First-principles data

When a CoSi$_{2}$ (110)/rhombohedral LaAlO$_{3}$ (11$\bar{2}$0) junction is calculated with r²SCAN+rVV10, the shortest distance across the interface is 1.71 angstrom and the interfacial dipole energy is 1.64 eV.
When PtSeTe on HfSSe is calculated with HSE06 with r²SCAN's spin-orbit shift (remark: unreliable, as it has next to no gap), the theoretical band gap E$_{g}$ of the bottom layer is 1.411 eV and the theoretical band gap E$_{g}$ of the top layer is 1.131 eV.
When a TlInSe$_{2}$ (100)/MnTe (10$\bar{1}$0) junction is calculated with r²SCAN+rVV10, the interface separation energy is 0.21 J/m², the shortest distance across the interface is 2.59 angstrom and the interfacial dipole energy is -0.20 eV.
We ran r²SCAN+rVV10 with HSE06 band edges on ZnPtF$_{6}$ (11$\bar{2}$0)/NaCl (100) and found that its ΔE$_{v}$ (film relative to the substrate) is -1.44 eV and its ΔE$_{c}$ (film relative to the substrate) is -3.86 eV.
When VPt2 on AlN(0001) is calculated with r²SCAN with HSE06 band edges (remark: this method failed its lab check), the n-type SBH is 3.15 eV and the p-type SBH is 2.46 eV.
When monolayer WSi2N4 on PtTe is calculated with r²SCAN+rVV10, the work of separation without relaxation is 0.302 J/m², the monolayer–substrate separation is 3.515 angstrom, the work function Φ of the contact is 4.761 eV and the vacuum level (VL) shift due to the added sheet is -0.183 eV.
When Er3Si5 on CdS(0001) is calculated with r²SCAN with HSE06 band edges (remark: this method failed a lab check: a barrier's change between two contacts on one III–V crystal; this method failed a lab check: a barrier's change between two nitrides or other such compounds on Si or Ge; 4f levels left out), the n-type SBH is 0.47 eV and the p-type SBH is 1.70 eV.
We ran r2SCAN on VNi$_{2}$ in contact with InP (001) and found that its interface energy per unit area is 0.16 J/m².